Simulation summary

With diffusion Monte Carlo on cohesion (with LDA's fixed nodes, against r2SCAN), we obtain for Ba2BeP2 (Ibam) a DMC correction to E_coh of -0.20 eV atom⁻¹.